underdense amorphous InGaZnO4 of density 5.53 g/cm³, O atom (of a hydroxyl; neighbours Ga at 1.91 Å (which has 4 O), In at 2.08 Å (5 O); H at 0.989 Å; 0.99 Å from the defect) at interstitial H (charge +1; as a hydroxyl; nearest metals Ga at 2.4 Å, Ga at 2.5 Å, In at 2.7 Å, Ga at 2.8 Å and In at 3.5 Å)
functional: HSE06 on r2SCAN geometries
remark: such values missed their lab check; a learned potential made the glass
quadrupole coupling C_Q of ¹⁷O: 6.63 MHz
field-gradient asymmetry η: 0.60

cubic Cu [Fm-3m], brittle cleavage along a (111) sheet of W solutes occupying Cu lattice sites, 4.52 W per nm² or 1 per 4 primitive cells of the plane, neutral cell, cut between atomic planes 2.06 Å apart
functional: RPBE on rescaled r2SCAN geometries
remark: not checked against measurements
change in the rigid work of separation per W atom (from the pure crystal's): 0.53 eV
peak traction (in rigid separation, estimated at r2SCAN's peak opening): 20.3 GPa
relative change in the peak traction (from the pure crystal's, estimated at r2SCAN's peak opening): 17.1 %

gas-phase reaction Al(EtCp)Cl2 → Al(cyclo[C(CH2)CHCHCHCH])Cl2 + CH3
functional: r2SCAN+rVV10//PBE0-D3(BJ)
remark: not checked against measurements
reaction enthalpy at 298 K: 297.0 kJ/mol

rutile TiO2 with 2 Al for Ti and 1 O vacancy in 16 formula units, one quasi-random cell, stress-free, space group Cm, the ideal rutile cell's axes a ≤ b
functional: PBEsol on r2SCAN+rVV10 geometries
remark: not checked against measurements
mean Born effective charge of Ti along a: 5.66 e
mean Born effective charge of Ti along b: 5.66 e
mean Born effective charge of Ti along c: 6.89 e
mean Born effective charge of Al along a: 3.59 e
mean Born effective charge of Al along b: 3.59 e
mean Born effective charge of Al along c: 3.87 e

gas-phase reaction AuI → Au + I
functional: r2SCAN-D4//PBE0-D3(BJ)
remark: not checked against measurements
bond dissociation enthalpy at 298 K: 235.5 kJ/mol

amorphous SiOCN with 11 at.% H (Si40O40N18C10H14 model), one Kr atom
functional: PBE0-D3(BJ) on r2SCAN+rVV10 geometries
remark: not checked against measurements; the glass is a bond-switching model
solution energy at the lowest site (from the free gas, negative if bound, median over 5 cells): -0.35 eV

an O vacancy with added 2 H near the interface of amorphous Al2O3 on amorphous InGaZnO4, 1.6 Å into the amorphous InGaZnO4 from interface 2
functional: HISS
remark: one site in one model; one charge is only metastable; the passivant doesn't stay bonded at the defect; the same calculation in HSE06 missed its lab check
transition level above valence band of amorphous InGaZnO4 (+2/+1): 5.23 eV

H solute at the Σ5 (310)[001] STGB in bcc Mo, interstitial, 6.37 solute atoms per nm²
functional: LAK + Landauer transport
remark: the same calculation in r2SCAN missed its lab check on pure metals' clean boundaries
specific resistance added to the clean boundary's: 0.145 fΩ m²
specific resistance: 0.848 fΩ m²
mean electron reflection probability: 50.1 %
Landauer conductance per area: 0.5910 ×10¹⁵ S/m²

clean ruthenium (0001) surface, reaction toluidine → C7H8N* + H* (by C-H scission; toluidine = p-toluidine), 1.01 nm² cell
functional: rev-vdW-DF2//r2SCAN+rVV10
remark: r2SCAN+rVV10 missed its lab check on barriers
activation barrier (from the adsorbed state): 0.79 eV
transition-state energy (relative to the separated reactants): -2.35 eV

beta-Si3N4 [P63/m], C on Si's site next to interstitial O, charge -2, C1 symmetry, atom: the defect's C, with 1 O and 2 N as neighbours
functional: r²SCAN
remark: further local modes may be missing
on-site force constant (stiffest axis, with all other atoms held): 78.8 eV/Å²
on-site force constant (middle axis, with all other atoms held): 41.4 eV/Å²
on-site force constant (softest axis, with all other atoms held): 17.6 eV/Å²

Ne + Tc system (two neutral atoms in free space), lowest electronic state found, head-on collision, by centre-of-mass energy
functional: scalar-relativistic ωB97M-V
remark: not checked against measurements
distance of closest approach (at 1 eV): 2.086 Å
distance of closest approach (at 3 eV): 1.779 Å
distance of closest approach (at 10 eV): 1.461 Å
distance of closest approach (at 30 eV): 1.201 Å
distance of closest approach (at 100 eV): 0.909 Å
distance of closest approach (at 300 eV): 0.680 Å

amorphous oxide with a metal composition of In:Ga:Zn = 1:2:1, O atom (bonded to 2 In and 2 Ga; 2.73 Å from the defect) at an O vacancy holding two H (charge +2; as one H on metal and a hydroxyl; the missing O was bonded to 2 In, 1 Ga and 1 Zn; nearest metals Zn at 2.0 Å, Ga at 2.1 Å, In at 2.5 Å, In at 2.9 Å and Ga at 3.2 Å)
functional: HSE06 on r2SCAN geometries
remark: such values missed their lab check; a learned potential made the glass
quadrupole coupling C_Q of ¹⁷O: -2.63 MHz

gas-phase dissociation GaH2Me → GaH2 + CH3
functional: ωB97M-V//ωB97X-D3(BJ)
remark: not checked against measurements
bond dissociation energy at 0 K: 3.22 eV

H2O2/(2×2)-O/Ir(111) with a quarter monolayer of fcc-site O, coverage 0.98 per nm², reacted: split into 2 × OH (on Ir), 1 O-O bond opened
functional: rev-vdW-DF2
remark: not checked against measurements; other products may be lower
reactive adsorption energy from the gas (negative if exothermic): -3.10 eV

oxygen interstitial (O_i) in amorphous In-Zn oxide with In:Zn = 5:1, at a site where it rests at charge 0 as a peroxide ion, with O bonded to In at 2.12 Å, In at 2.19 Å, and O bonded to In at 2.18 Å, In at 2.42 Å, Fermi level at the conduction band minimum, against ½O2
functional: r²SCAN
remark: a learned potential made the glass; not checked against measurements, and a related check on crystals missed; one site in one model
formation energy (charge 0): 0.61 eV
formation energy (charge -2): 0.21 eV

amorphous HfO2 with 6.7 OH per nm², tetrakis(dimethylamido)hafnium adsorbed on a full inhibitor layer of ethanol (bound by EtOH + OH* → C2H5O* + H2O; 5.9 per nm²), 1.19 nm² cell, gas at 10 Pa
functional: transition-state theory on optB88-vdW//r2SCAN+rVV10
remark: not checked against measurements; one patch of a glass that a learned potential made; with estimated vibrations
log10 of the equilibrium fractional coverage by the intact molecule, ignoring reactions (250 °C): -5.6

amorphous oxide with a metal composition of In:Ga:Zn = 2:1:3, Zn atom (neighbours O at 1.99, 2.00, 2.07, 2.12 and 2.16 Å; nearest metal Zn at 3.03 Å; 4.48 Å from the defect) at interstitial H (charge 0; as H on metal; nearest metals Zn at 1.7 Å, Zn at 1.7 Å, Zn at 2.6 Å, Zn at 2.8 Å and Zn at 3.1 Å)
functional: r²SCAN
remark: a learned potential made the glass; this form is never the stable one in HSE06
net s spin on the atom (in its PAW sphere): -0.004 electrons
net p spin on the atom (in its PAW sphere): -0.002 electrons
net d spin on the atom (in its PAW sphere): 0.025 electrons

gaseous InMe2(nBu), name: butyldimethylindium
functional: ωB97M-V//ωB97X-D3(BJ)
remark: not checked against measurements
vertical ionization energy: 8.56 eV
adiabatic ionization energy: 7.49 eV
adiabatic electron affinity: 0.25 eV
anion vertical detachment energy: 0.99 eV

the gas-phase reaction Sn(SH)4 → Sn(SH)3 + SH
functional: a collision-limit estimate on ωB97M-V//PBE0-D3(BJ)
remark: not checked against measurements
log10 of an upper bound on the high-pressure rate constant in s⁻¹ (200 °C): -13.2
log10 of an upper bound on the high-pressure rate constant in s⁻¹ (300 °C): -7.8
log10 of an upper bound on the high-pressure rate constant in s⁻¹ (400 °C): -3.9

oxygen interstitial (O_i) in amorphous Ga-Zn oxide with Ga:Zn = 1:5, at a site where it rests at charge 0 as a peroxide ion, with O bonded to Zn at 2.03 Å, Zn at 2.04 Å, Zn at 2.06 Å, and O bonded to Zn at 1.93 Å, Zn at 2.10 Å
functional: r²SCAN
remark: a learned potential made the glass; not checked against measurements, and a related check on crystals missed; one site in one model
transition level above valence band (0/-2): 0.67 eV

antipolar orthorhombic (Pbca) HfO2 with La on 12.5% of the cation sites, Ge on 6.25% of the cation sites and compensating vacancies on 3.12% of the O sites, stress-free, one quasi-random Hf26La4Ge2O62 cell
functional: HSE06 on r2SCAN+rVV10 geometries
remark: not checked against measurements
calculated band gap (counting any defect levels): 5.4 eV

near-interfacial V_Si center in a Si3N4-on-Si(001) stack, 2.5 Å into the Si from interface 2, at a site bonded to 4 Si
functional: HISS
remark: one site in one model; shallow levels aren't counted; includes a wider rearrangement of the stack
stable charge with the Fermi level at the VBM of Si: 0.00 e
stable charge with the Fermi level at the CBM of Si: -1 e

4H-SiC, complex formed by As replacing Si and a C vacancy defect, 4H polytype, charge +1, on the C site with 4 Si at 1.88 to 1.90 Å and the Si site with 4 C at 1.89 to 1.90 Å, atom: C with 3 Si at 1.86 to 1.88 Å and 1 As at 1.97 Å, 2.0 Å from the defect
functional: PBEsol ΔSCF on r2SCAN geometries
remark: such values missed their lab check
core-level C 1s binding-energy shift (relative to the same site in the perfect crystal): 0.54 eV
core-level C 1s binding-energy shift (relative to the mean over C's sites in the perfect crystal): 0.56 eV

gaseous MoCp2(OH)2, name: bis(cyclopentadienyl)dihydroxomolybdenum
functional: binary-encounter-Bethe (BEB) theory on Hartree-Fock orbitals with an ωB97M-V threshold
remark: not checked against measurements; Hartree-Fock's electronic state may differ from DFT's
total electron-impact ionization cross section at 8 eV: 0.366 Å²
total electron-impact ionization cross section at 10 eV: 1.18 Å²
total electron-impact ionization cross section at 12 eV: 2.61 Å²
total electron-impact ionization cross section at 15 eV: 5.35 Å²
total electron-impact ionization cross section at 20 eV: 11.2 Å²
total electron-impact ionization cross section at 30 eV: 20.3 Å²